First-principles data

| Compound | Symmetry | Case | Method | Remark | Result |
|---|---|---|---|---|---|
| TiGe | F-43m | - | GGA-PBEsol | - | formation energy 0.5 eV/atom |
| rhombohedral Al3Ga5P4As4 | R3m, no. 160 | +1% biaxial strain parallel to (10-10) | MACE-MPA-0 (machine-learned potential) | - | energy relative to the unstrained structure 2.011 meV/atom; direction-averaged in-plane stress σ_ip (positive for tension) 1.440 GPa |
| monoclinic Ge5SnN8 | Pm, no. 6 | -1% biaxial strain parallel to (100) | r²SCAN | - | calculated smallest direct gap 2.126 eV |
| orthorhombic Ti3ZrSi8 | Amm2, no. 38 | +0.8% axial strain in the [010] direction | PET-MAD-S 1.6 (machine-learned potential) | - | volume per atom 15 Å³ per atom |
| TiPt2NiSi4 | Pm | - | r²SCAN | - | average DOS within approximately ±0.2 eV of the Fermi level 0.526 states/eV per atom |
| AsAl3B2N6 | P3m1 | - | PET-MAD-S 1.6 (machine-learned potential) | without LO-TO splitting | ω_max(Γ) 1064 cm⁻¹ |
| tetragonal Pb3STe2 | I4/mmm, no. 139 | +1.6% (001) biaxial strain, out-of-plane dimension fixed | LDA | doubtful | orientationally averaged effective hole mass (harmonic average) 0.130 m₀ |
| monoclinic CaCH2S3Cl | C2/m, no. 12 | - | GGA-PBEsol | - | calculated smallest direct gap 0.413 eV |
| cubic InAl3N4 | P-43m, no. 215 | P-42m-type ordering | r²SCAN | - | volume per atom 12 Å³ per atom |
| hexagonal Ir5Ce | P6/mmm, no. 191 | P = 15 GPa | GGA-PBEsol | - | average DOS within approximately ±0.2 eV of the Fermi level 1.145 states/eV per atom |
| MgZnSe2 | P-4m2 | - | SevenNet-0 (machine-learned potential) | without LO-TO splitting | ω_max(Γ) 265 cm⁻¹ |
| Sb2S3 | - | atomically thin sheet | r²SCAN | - | ionization energy 6.1 eV |
| BiSbS3 | - | atomically thin sheet, lattice parameters set to BiSbSe3 values | GGA-PBEsol | doubtful | electron affinity (EA) 5.7 eV |
| wurtzite ZnS | P63mc, no. 186 | - | GGA-PBE | - | energy difference ΔE with respect to the zincblende phase 2.92 meV/atom |
| CuFeSeTe | Pmm2 | +1.6% biaxial strain in the (001) plane, other dimensions held | LDA | - | calculated band gap E_g 0.0 eV |
| V3Ni5C2 | P4/mbm | - | GGA-PBE | - | volume per atom 10 Å³ per atom |
| Ni4GeSi3 | R3 | -1.5% biaxial strain in the (0001) plane | GGA-PBE | doubtful | average DOS within approximately ±0.2 eV of the Fermi level 0.355 states/eV per atom |
| tetragonal MoOSe | P4/nmm, no. 129 | - | r²SCAN | - | average DOS within approximately ±0.2 eV of the Fermi level 0.566 states/eV per atom; C11 126.2 GPa; C12 127.2 GPa; C13 11.61 GPa; C33 38.93 GPa; C44 3.94 GPa |
| TaSbO5 | I4mm | - | GGA-PBEsol | - | volume per atom 19 Å³ per atom |
| tetragonal Sc2BC2 | I4/mmm, no. 139 | - | GGA-PBE | - | volume per atom 12 Å³ per atom |
| monoclinic NbOBr3 | C2/m, no. 12 | lattice parameters set to PaOBr3 values | r²SCAN | - | calculated smallest direct gap 1.839 eV |
| PtSnS2Se2 | - | atomically thin sheet | GGA-PBE | - | electron affinity (EA) 4.7 eV |
| rhombohedral NbTaK2O6 | R3m, no. 160 | -2.25% (0001) biaxial strain, out-of-plane dimension fixed | PET-OMat-S (machine-learned potential) | - | energy relative to the unstrained structure 14.38 meV/atom; direction-averaged in-plane stress σ_ip (positive for tension) -7.869 GPa |
| orthorhombic Al3MgB8 | Pmmm, no. 47 | +3.6% biaxial strain parallel to (001) | PET-MAD-S 1.6 (machine-learned potential) | - | energy relative to the unstrained structure 27.94 meV/atom; direction-averaged in-plane stress σ_ip (positive for tension) 13.84 GPa |
| K2NaCl3 | I4/mmm | - | GGA-PBE | - | CBM effective mass 0.45 m₀ |
| tetragonal Sn2ZrBa3O9 | P4/mmm, no. 123 | - | GGA-PBEsol | - | orientationally averaged effective hole mass (harmonic average) 1.828 m₀; G_H 96.73 GPa; Hill Young's modulus E_H 240.3 GPa; Poisson's ratio (Voigt–Reuss–Hill average) 0.242; aggregate compressional wave velocity V_P 6.424 km/s |
| tetragonal Cu2NF | P-4m2, no. 115 | P = 5 GPa | GGA-PBE | - | average DOS within approximately ±0.2 eV of the Fermi level 0.312 states/eV per atom; ⟨v_F⟩ 3.580 10⁵ m/s |
| HfZr3S2Se6 | Pm | - | PBE+D3(BJ) | without LO-TO splitting | ω_max(Γ) 309 cm⁻¹ |
| orthorhombic Zr3S4 | Cmmm, no. 65 | +1.5% biaxial strain parallel to (100) | GFN1-xTB (tight binding) | - | average DOS within approximately ±0.2 eV of the Fermi level 3.617 states/eV per atom; direction-averaged in-plane stress σ_ip (positive for tension) 1.197 GPa |
| orthorhombic GeSi5C2 | Pmm2, no. 25 | - | PET-OMAD-S (machine-learned potential) | - | volume per atom 15 Å³ per atom |
| hexagonal Al3Cu3Ir2 | P-6m2, no. 187 | - | PET-OMAD-S (machine-learned potential) | - | C44 22.35 GPa |
| orthorhombic HfGeSi2O8 | Cmm2, no. 35 | - | GGA-PBEsol | - | compression modulus 253 GPa |